First-principles data

reaction N2H4* → NH2NH* + H* on Ru(0001) precovered with 0.6 cymene per nm², 1.59 nm² cell, cymene: p-cymene; rev-vdW-DF2 (remark: this method missed its lab check on clean surfaces' barriers); ETS − EIS, with the adsorbed reactant as initial state 0.85 eV; transition-state energy relative to the separately adsorbed products 1.63 eV
Ir(PF₃)₂* → Ir(PF₃)* + PF₃* on Ir(111); optB88-vdW//rev-vdW-DF2 (remark: the same calculation in rev-vdW-DF2 missed its lab check; the saddle has no imaginary mode on a rigid slab); ETS − EIS, with the adsorbed reactant as initial state 0.49 eV
conversion of Ta(NH₃)F₅* to Ta(NH₂)(HF)F₄* on N-terminated ε-TaN(101̄1); rev-vdW-DF2 (remark: this method missed its lab check; the barrier may be far too high, as the path may not begin at the reactant's lowest pose; only an estimate, as no saddle converged); ETS − EIS, with the adsorbed reactant as initial state 2.50 eV
reaction Mo(C6H6)* → Mo(cyclo[CCHCHCHCHCH])* + H* on Mo(321); rev-vdW-DF2 (remark: this method missed its lab check; the barrier may be far too high, as the path may not begin at the reactant's lowest pose); ETS − EIS, with the adsorbed reactant as initial state 0.94 eV
dissociation of adsorbed SiF₃N(CH₃)₂ into adsorbed N(CH₃)₂ and SiF₃ on the Si-terminated CoSi₂(111) surface; rev-vdW-DF2 (remark: this method missed its lab check; only an estimate, as no saddle converged); ETS − EIS, with the adsorbed reactant as initial state 1.01 eV; transition-state energy relative to the gas-phase reactant 0.48 eV
the reaction MoNF5* → MoF5* + N* on Mo/N-terminated β-Mo2N(001); r2SCAN+rVV10//rev-vdW-DF2 (remark: the same calculation in rev-vdW-DF2 missed its lab check; may include the slab's own magnetism); ETS − EIS, with the adsorbed reactant as initial state 0.83 eV
CH₃CH(CH₃)NC(CH₃)NC(CH₂)CH₃* → CH₃CH(CH₂)NC(CH₃)NC(CH₂)CH₃* + H* on Cu(111); rev-vdW-DF2 (remark: this method missed its lab check); ETS − EIS, with the adsorbed reactant as initial state 1.34 eV
the reaction CH3CHCH* → CH2CHCH* + H* on Si-terminated PtSi(011) (axes b < a < c); RPBE//rev-vdW-DF2; ETS − EIS, with the adsorbed reactant as initial state 1.03 eV
HCO* → CH* + O* on Rh(111) precovered with 7.9 O/nm², A = 1.01 nm²; optB88-vdW//rev-vdW-DF2 (remark: the same calculation in rev-vdW-DF2 missed its lab check on clean surfaces' barriers; the layer rearranges into a higher form than its reference, and a lower one may exist; the search may have missed a lower arrangement of the layer); ETS − EIS, with the adsorbed reactant as initial state 1.97 eV; transition-state energy relative to the separately adsorbed products 1.26 eV; transition-state destabilisation relative to the clean surface, both energies referenced to the gas (positive = less stable) 1.56 eV
amidinate ligand loss Al(Me-amd)(CH₃)₂* → Al(CH₃)₂* + Me-amd* on mixed Al/Co-terminated CoAl(110), Me-amd: N,N'-dimethylacetamidinate; optB88-vdW//rev-vdW-DF2 (remark: the same calculation in rev-vdW-DF2 missed its lab check; a bond is so stretched that an adsorbate may be little more than its pieces; the barrier may be far too high, as the path may not begin at the reactant's lowest pose); ETS − EIS, with the adsorbed reactant as initial state 0.34 eV
CH₃CH₂CH₃* → CH₃CH₂CH₂* + H* on W(110); rev-vdW-DF2 (remark: this method missed its lab check); ETS − EIS, with the adsorbed reactant as initial state 0.67 eV; transition-state energy relative to the gas-phase reactant 0.30 eV
reaction Ni(acac)2* → Ni(acac)* + acac* on Al/Ni-terminated NiAl(110) precovered with 2.4 CH3 per nm², 1.64 nm² cell, acac: acetylacetonate; r2SCAN+rVV10//rev-vdW-DF2 (remark: the same calculation in rev-vdW-DF2 missed its lab check on clean surfaces' barriers; only an estimate, as no saddle converged); ETS − EIS, with the adsorbed reactant as initial state 0.81 eV
decomposition of chemisorbed or physisorbed Ir(CH₂CHCH₂) to surface-bound Ir(CH₂CHCH) and H on Al/Ir-terminated IrAl(110); r2SCAN+rVV10//rev-vdW-DF2 (remark: the same calculation in rev-vdW-DF2 missed its lab check); ETS − EIS, with the adsorbed reactant as initial state 0.72 eV
*SiH₃SiH₂SiH₂ → *SiH₃SiH₂ + *SiH₂ on the Si-terminated (112) facet of tetragonal-phase WSi₂; RPBE//rev-vdW-DF2; ETS − EIS, with the adsorbed reactant as initial state 0.79 eV
the reaction CNH2* → CNH* + H* on Si/Ti-terminated C54-TiSi2(131) (axes a < b < c); optB88-vdW//rev-vdW-DF2 (remark: the same calculation in rev-vdW-DF2 missed its lab check); ETS − EIS, with the adsorbed reactant as initial state 1.29 eV
reaction Al(CH3CH(CH2)CH3)(Me-amd)* → Al(CH3CH(CH2)CH3)* + Me-amd* on Al-terminated RuAl(100), Me-amd: N,N'-dimethylacetamidinate; optB88-vdW//rev-vdW-DF2 (remark: the same calculation in rev-vdW-DF2 missed its lab check); ETS − EIS, with the adsorbed reactant as initial state 0.76 eV
bond scission in SiHI₂* yielding SiI₂* + H* on hexagonal MoSi₂(101̄1) terminated by Si atoms; rev-vdW-DF2 (remark: this method missed its lab check; the surface itself rearranges; an adsorbate has partly split; the saddle has no imaginary mode on a rigid slab; the barrier may be too low, as DFT didn't follow the whole path); ETS − EIS, with the adsorbed reactant as initial state 0.14 eV
CHCHCH* → C₂H₂* + CH* on Si-terminated RhSi(011) (MnP-type, b < a < c); optB88-vdW//rev-vdW-DF2 (remark: the same calculation in rev-vdW-DF2 missed its lab check); ETS − EIS, with the adsorbed reactant as initial state 2.13 eV
decomposition of chemisorbed or physisorbed CHOH to surface-bound HCO and H on Al/Rh-terminated RhAl(110); rev-vdW-DF2 (remark: this method missed its lab check); ETS − EIS, with the adsorbed reactant as initial state 0.35 eV
reaction Al(N(CH3)2)(iPr-amd)* → Al(N(CH3)2)* + iPr-amd* on Al-terminated θ-CuAl2(001), iPr-amd: N,N'-diisopropylacetamidinate; rev-vdW-DF2 (remark: this method missed its lab check; the surface itself rearranges; only an estimate, as no saddle converged); ETS − EIS, with the adsorbed reactant as initial state 1.22 eV
surface reaction SiCl₃OC(CH₃)(CHC(CH₃)(O))(ads) → SiCl₂OC(CH₃)(CHC(CH₃)(O))(ads) + Cl(ads) on IrSi(011) with Si termination (b < a < c setting); rev-vdW-DF2 (remark: this method missed its lab check; a lower, chelated state may have been missed); ETS − EIS, with the adsorbed reactant as initial state 0.77 eV
CH₂OH* → CHOH* + H* on Co(0001); RPBE//rev-vdW-DF2; ETS − EIS, with the adsorbed reactant as initial state 0.44 eV
reaction AlCl₂I(a) → AlClI(a) + Cl(a) on Al-terminated γ-TiAl(110); optB88-vdW//rev-vdW-DF2 (remark: the same calculation in rev-vdW-DF2 missed its lab check); ETS − EIS, with the adsorbed reactant as initial state 0.17 eV; transition-state energy relative to the gas-phase reactant -1.92 eV
HCHO* → HCO* + H* on Pt(111); RPBE//rev-vdW-DF2 (remark: the reactant is unbound in this method, so this means little); ETS − EIS, with the adsorbed reactant as initial state 0.12 eV
surface decomposition of CH₂N* to CH₂* + N* on the Al termination of Al₃Ti(110); optB88-vdW//rev-vdW-DF2 (remark: the same calculation in rev-vdW-DF2 missed its lab check); ETS − EIS, with the adsorbed reactant as initial state 1.11 eV